First-principles data

According to LAK on r2SCAN geometries, an O atom (bonded to 2 In, 1 Ga and 1 Zn; 3.94 Å from the defect) at an O vacancy holding one H (charge -1; as H on metal; the missing O was bonded to 2 In and 1 Zn; nearest metals In at 2.0 Å, In at 2.1 Å, Zn at 2.7 Å, Zn at 3.5 Å and In at 3.6 Å) in low-density a-InGaZnO<sub>4</sub> (ρ = 5.53 g/cm³) (remark: such values missed their lab check; a learned potential made the glass; it may ionize in a larger cell; metals trap two of the electrons, and in HSE06 such forms are almost never as stable as charge +1; the sign means little, as η is near 1) has a ¹⁷O C_Q of 2.68 MHz.